{"formula": "monoclinic Mo3ReS5Se3", "sg": "No. 6", "case": "P_{Se} defect (site 2 of 3), 1 in 6", "xc": "LDA", "remark": "doubtful: it includes the strain energy of another functional's geometry", "substitution energy E_sub [eV]": 0.00}
{"formula": "trigonal ordered GaTe0.25Se0.75", "sg": "No. 156", "case": "S_{Se} defect (site 2 of 3), 1 in 12", "xc": "PBE+D3(BJ)", "substitution energy E_sub [eV]": -0.24}
{"formula": "hexagonal Mg2Zr3O8", "sg": "No. 186", "case": "La_{Zr} defect, 1 in 6", "xc": "GGA-PBE", "substitution energy E_sub [eV]": 3.41}
{"formula": "In2AlAsSb2", "sg": "P3m1", "case": "Ge substituting for In (next to 1 As and 3 Sb), under +2% of biaxial strain in the (0001) plane (on the ordered crystal's own axes), 1 in 8", "xc": "GGA-PBEsol", "remark": "doubtful", "substitution energy E_sub [eV]": 0.70}
{"formula": "trigonal ordered Mg0.25Zn0.75O", "sg": "No. 156", "case": "Li_{Zn} defect (site 2 of 3), under -2% of biaxial strain in the (0001) plane, 1 in 12", "xc": "GGA-PBE", "remark": "doubtful: it includes the strain energy of another functional's geometry", "substitution energy E_sub [eV]": 0.57}
{"formula": "monoclinic Ga6AsSb5", "sg": "No. 8", "case": "Si_{Ga} defect (site 6 of 6), 1 in 18", "xc": "GGA-PBEsol", "remark": "doubtful", "substitution energy E_sub [eV]": 1.02}
{"formula": "trigonal Sn2SiGe3", "sg": "No. 156", "case": "Sb_{Sn} defect (next to 3 Ge and 1 Si), 1 in 8", "xc": "GGA-PBEsol", "substitution energy E_sub [eV]": 0.53}
{"formula": "monoclinic ordered W0.75Mo0.25STe", "sg": "No. 6", "case": "As_{S} defect (site 2 of 4), 1 in 8", "xc": "PBE+D3(BJ)", "substitution energy E_sub [eV]": 1.42}
{"formula": "trigonal ordered MoS1.25Se0.75", "sg": "No. 156", "case": "In_{Mo} defect (site 1 of 4), 1 in 12", "xc": "PET-OMat-S+D3(BJ) (machine-learned potential)", "substitution energy E_sub [eV]": 4.28}
{"formula": "triclinic Ge5Si7", "sg": "No. 1", "case": "Sb_{Ge} defect (site 5 of 5), 1 in 10", "xc": "GGA-PBE", "remark": "doubtful: it includes the strain energy of another functional's geometry", "substitution energy E_sub [eV]": 0.99}
{"formula": "C16 Al2Cu", "case": "Fe_{Cu} defect, 1 in 8", "xc": "GGA-PBE", "remark": "doubtful: it includes the strain energy of another functional's geometry", "substitution energy E_sub [eV]": -0.13}
{"formula": "Sb4Se3Te3", "sg": "P-1", "case": "Pb substituting for Sb (site 1 of 2), 1 in 12", "xc": "r2SCAN+rVV10+SOC", "remark": "doubtful: it includes the strain energy of another functional's geometry", "substitution energy E_sub [eV]": -0.43}